DFT results

Task: estimate the DFT (LDA) result for barium titanium ruthenium oxide (Ba2TiRuO6) (P4/mmm, No. 123) (ε_biax = -1.5% in the (001) plane, all other strains zero) (remark: doubtful).
Answer: magnetic moment per atom 0.00 μB per atom